compound; symmetry; system; theory; remark; surface energy γ [J/m²]
(001)-oriented PdAg2 surface; Pnma, #62; 4.5 Å thick layer; HISS; doubtful: it includes the strain energy of another functional's geometry; 1.00
(110)-oriented Fe5Sb4 surface; I4/m, #87; 19.6 Å thick layer; PET-OMat-S (machine-learned potential); -; 0.37
(110)-oriented MnRh2Ga surface; Fm-3m, #225; 6.3 Å thick layer; HISS; doubtful: it includes the strain energy of another functional's geometry; 1.94
LaPd4Ge2; P42/mnm; (001) surface, 5.9 Å film; PET-OMat-S (machine-learned potential); -; 1.20
(100)-oriented AuSnBi2 surface; Pmmn, #59; 3.9 Å thick layer; PBEsol+D3(BJ); doubtful: it includes the strain energy of another functional's geometry; 0.76
(010)-oriented Fe5Ni6Cu surface; Cmmm, #65; 15.8 Å thick layer; r²SCAN; -; 2.52
(11-20)-oriented Zr2Ti2CN3 surface; R3m, #160; 6.3 Å thick layer; r²SCAN; doubtful: it includes the strain energy of another functional's geometry; 2.95
MgCd2ZnSe4; P3m1; (11-20) surface, 8.4 Å film; HSE; -; 0.29
TaMo2B2; P4/mbm; (100) surface, 9.1 Å film; PET-OMat-S (machine-learned potential); -; 2.78
(001)-oriented Mg6Sn5Bi surface; Immm, #71; 7.2 Å thick layer; PET-OMat-S (machine-learned potential); -; 0.44
(110)-oriented WPd5Cu4 surface; P4/mmm, #123; 3.9 Å thick layer; optB88-vdW; doubtful: it includes the strain energy of another functional's geometry; 1.84
(001)-oriented Co2Ni surface; I41/amd, #141; 10.3 Å thick layer; GGA-PBEsol; -; 2.82
zinc tantalate (ZnTa2O6); P42/mnm, #136; (100) slab, 9.5 Å thick layer; MACE-MPA-0 (machine-learned potential); -; 0.81
(110)-oriented Hf4FeGa surface; P4/mcc, #124; 9.0 Å thick layer; MACE-MPA-0 (machine-learned potential); -; 1.64
(010)-oriented Ti4Mo surface; P21/m, #11; 8.7 Å thick layer; r²SCAN; -; 2.04
(10-10)-oriented Fe2Co2PtNi surface; P-3m1, #164; 14.0 Å thick layer; r²SCAN; -; 2.32
MgTe; Pmmn; (010) surface, 7.0 Å film; GGA-PBEsol; -; 0.29
(10-10)-oriented La3Pt2CuIn3 surface; P-62m, #189; 20.0 Å thick layer; AM05; doubtful: it includes the strain energy of another functional's geometry; 1.32
(100)-oriented TaAu5 surface; C2/m, #12; 11.9 Å thick layer; EAM (force field); -; 0.72
RuCoNi; Pmm2; (010) surface, 12.5 Å film; vdW-DF-cx; doubtful: it includes the strain energy of another functional's geometry; 3.29
(010)-oriented Cd4ZnS4Se surface; Imm2, #44; 8.1 Å thick layer; r2SCAN+D3(BJ); -; 0.56
(110)-oriented IrPtSi surface; F-43m, #216; 6.0 Å thick layer; HSE; doubtful: it includes the strain energy of another functional's geometry; 2.29
(010)-oriented CaH2PbO2Br2 surface; Cm, #8; 5.8 Å thick layer; GGA-PBEsol; -; 0.42
(100)-oriented In3P2As surface; Pmn21, #31; 8.4 Å thick layer; DFT-LDA; doubtful: it includes the strain energy of another functional's geometry; 0.74
(010)-oriented VCr5 surface; Cmmm, #65; 6.0 Å thick layer; HSE; doubtful: it includes the strain energy of another functional's geometry; 3.91
(100)-oriented LaZnPO surface; P4/nmm, #129; 10.0 Å thick layer; GGA-PBEsol; -; 1.00
(100)-oriented YTi2Co2 surface; I4/mmm, #139; 4.1 Å thick layer; GGA-PBEsol; -; 1.81
(11-20)-oriented Cu2FeAlO4 surface; P-3m1, #164; 4.2 Å thick layer; PET-OMat-S (machine-learned potential); -; 1.20
(110)-oriented Ba2Ir3O8 surface; C2/m, #12; 5.6 Å thick layer; MACE-MPA-0 (machine-learned potential); -; 0.68
(100)-oriented Sc5Co2In4 surface; Pbam, #55; 7.5 Å thick layer; SevenNet-l3i5 (machine-learned potential); -; 0.90
(010)-oriented InGaPAs surface; Pmm2, #25; 10.2 Å thick layer; GGA-PBEsol; -; 0.66
(100)-oriented RaSr2F6 surface; I4/mmm, #139; 8.4 Å thick layer; r2SCAN+rVV10; -; 0.62